Computed values

## rhombohedral MgTiSn(PO₄)₃ (R3c)
r²SCAN+U results
hole effective mass along the c axis: 40 m_0

## monoclinic FrTiI₃ (C2/m)
r²SCAN+U+rVV10 results
hole effective mass along a*: 3.8 m_0
hole effective mass along the b axis: 11 m_0

## tetragonal Ca₂CoH₅ (I4mm)
DFT-r2SCAN results
m* of holes parallel to the (001) plane: 1.9 m_0
hole effective mass along the c axis: 1.2 m_0

## K2AgCdCl5 (Cmc21)
r²SCAN+rVV10 results
hole effective mass along the c axis: 2.4 m_0
hole effective mass along a: 2.8 m_0

## orthorhombic Ca₂CdBiSb (Cmc2₁)
r²SCAN+rVV10 results
hole effective mass along the c axis: 0.093 m_0
hole effective mass along the b axis: 0.38 m_0
hole effective mass along a: 0.51 m_0

## monoclinic Na₂LiPaSe₄ (P2/m)
r²SCAN+rVV10 results
hole effective mass along a direction 15° from [101̄]: 0.83 m_0
hole effective mass along a direction 13° from [101]: 1.8 m_0
hole effective mass along the b axis: 2.1 m_0

## rhombohedral BaBe₈As₆ (R3̄)
DFT-r2SCAN results
m* of holes parallel to the (001) plane: 0.32 m_0
hole effective mass along the c axis: 0.91 m_0

## rhombohedral Li₄Np₃S₈ (R3̄m)
DFT-r2SCAN results
m* of holes parallel to the (001) plane: 8.7 m_0
hole effective mass along the c axis: 29 m_0

## triclinic MgV₄S₈ (P1̄)
DFT-r2SCAN results
valence-band hole effective mass at an angle of 17° to the reciprocal axis a*: 0.76 m_0
effective mass of holes at 25° to the ac-plane normal: 2.1 m_0
hole effective mass mh* at 19° from [001]: 3.2 m_0

## monoclinic C₈H₈O (P2₁/c)
r²SCAN+rVV10 results
valence-band hole effective mass at an angle of 10° to the reciprocal axis a*: 29 m_0

## rhombohedral LaIClF (R3m)
r²SCAN+rVV10 results
m* of holes parallel to the (001) plane: 1.0 m_0
hole effective mass along the c axis: 22 m_0

## RbPmMgBr6 (P-31c)
r²SCAN+rVV10 results
m* of holes parallel to the (001) plane: 6.5 m_0
hole effective mass along the c axis: 4.9 m_0

## monoclinic elemental silicon (Si) (C2/m)
DFT-r2SCAN results
hole effective mass along the b axis: 0.14 m_0
hole effective mass at 3 degrees from the crystallographic a direction: 0.43 m_0
hole eff. mass (3° from ab-plane normal): 2.7 m_0
measured: Si (phase not stated): hole mass = 0.16 m_e (smallest effective mass)

## Ag2PdCl6 (Pnnm)
DFT-r2SCAN results
hole effective mass along the b axis: 1.4 m_0
hole effective mass along a: 4.0 m_0
hole effective mass along the c axis: 6.4 m_0

## triclinic SrAg₂ZnF₈ (P1̄)
DFT-r2SCAN results
hole effective mass along a direction 5° from [11̄0]: 4.6 m_0
hole effective mass along a direction 21° from [110]: 12 m_0
hole effective mass mh* at 14° from [001]: 30 m_0

## hexagonal CeHTe (P6̄m2)
DFT-r2SCAN results
m* of holes parallel to the (001) plane: 32 m_0
hole effective mass along the c axis: 8.2 m_0

## tetragonal Sr₂CaBiP (P4/mmm)
r²SCAN+rVV10 results
m* of holes parallel to the (001) plane: 0.38 m_0
hole effective mass along the c axis: 0.20 m_0

## orthorhombic Cs₂MnTiS₄ (Fddd)
r²SCAN+rVV10 results
hole effective mass along a: 1.1 m_0
hole effective mass along the b axis: 19 m_0

## orthorhombic Ba₂ScAlS₅ (Cmc2₁)
r²SCAN+rVV10 results
hole effective mass along the b axis: 1.6 m_0
hole effective mass along a: 3.2 m_0
hole effective mass along the c axis: 3.2 m_0

## Si2SeS3 (Cm)
r²SCAN+rVV10 results
hole effective mass along the b axis: 1.2 m_0
hole effective mass mh* at 5° from [001]: 1.4 m_0
valence-band hole effective mass at an angle of 5° to the reciprocal axis a*: 7.5 m_0

## Li4CoPoO6 (C2)
r²SCAN+U results
hole effective mass along the b axis: 1.6 m_0
hole effective mass at 6 degrees from the crystallographic a direction: 3.3 m_0
hole eff. mass (6° from ab-plane normal): 13 m_0

## trigonal ZnSbAsO₆ (P3̄1c)
DFT-r2SCAN results
m* of holes parallel to the (001) plane: 14 m_0
hole effective mass along the c axis: 2.0 m_0

## monoclinic Ce₂NpHfN₆ (P2₁/c)
DFT-r2SCAN results
hole eff. mass (17° from ab-plane normal): 45 m_0

## rhombohedral K₂Pb(CO₃)₂ (R3̄m)
DFT-r2SCAN results
m* of holes parallel to the (001) plane: 1.8 m_0
hole effective mass along the c axis: 38 m_0